DFT results

Q: What does HSE06 give for interstitial tantalum diffusion in theta-Al₂O₃ (path: the lowest for long-range travel along one line, charge +2) (remark: a rival form or path lies close; the supercell may bias an open shell's anisotropy; not checked against measurements)?
A: The strain derivative of the migration barrier for biaxial strain in the (001) plane (tensile positive) is 10 meV/% and the slope of the hopping barrier versus tensile strain for uniaxial loading along [100] is -57 meV/%.

Task: estimate the r2SCAN result for interstitial manganese diffusion in ZrSiO₄ (I4₁/amd) (path: the lowest for long-range travel along one line, charge +3) (remark: the supercell may bias an open shell's anisotropy; not checked against measurements).
Answer: strain derivative of the migration barrier for biaxial strain in the (001) plane (tensile positive) -48 meV/% and slope of the hopping barrier versus tensile strain for uniaxial loading along [100] -23 meV/%

Task: estimate the PBEsol result for interstitial chromium diffusion in rutile GeO₂ (P4₂/mnm) (path: the lowest for long-range travel along one line, charge +3) (remark: a rival form or path lies close; the supercell may bias an open shell's anisotropy; not checked against measurements).
Answer: strain derivative of the migration barrier for biaxial strain in the (001) plane (tensile positive) 85 meV/%, min. dE_m/dε over orientations (uniaxial stress ∥ [100], tensile ε > 0) -105 meV/% and highest change in migration barrier per unit tensile strain over all orientations, uniaxial stress along [100] 148 meV/%

Q: What does r2SCAN give for interstitial manganese diffusion in rhombohedral perovskite AlLaO₃ (path: the lowest for long-range travel, charge +2) (remark: rough, as the host's stress is far from linear; a rival form or path lies close; the supercell may bias an open shell's anisotropy; not checked against measurements)?
A: The strain derivative of the migration barrier for biaxial strain in the (001) plane (tensile positive) is -171 meV/%, the min. dE_m/dε over orientations (uniaxial stress ∥ [100], tensile ε > 0) is -251 meV/% and the highest change in migration barrier per unit tensile strain over all orientations, uniaxial stress along [100] is 118 meV/%.